C on O's site with added H near the interface of amorphous Al2O3 on amorphous In3GaZn2O8, 5.3 Å into the amorphous In3GaZn2O8 from interface 1
functional: HISS
remark: one site in one model; the glass itself may hold the carrier; the passivant doesn't stay bonded at the defect; includes a wider rearrangement of the stack; an unsure charge correction; its depth differs with its charge; the same calculation in HSE06 missed its lab check
transition level above valence band of amorphous In3GaZn2O8 (+7/+5): 2.87 eV

Ga_Hf near the a-HfO2/a-In3GaZn2O8 interface, interface 2, depth 5.8 Å into a-HfO2, 6 oxygen neighbors
functional: HSE06
remark: one site in one model; a metastable level; this method missed its lab check
transition level above valence band of amorphous In3GaZn2O8 (0/-1): 1.01 eV
transition level below conduction band of amorphous In3GaZn2O8 (0/-1): 1.25 eV
transition level above valence band of amorphous HfO2 (0/-1): 0.92 eV
transition level below conduction band of amorphous HfO2 (0/-1): 4.64 eV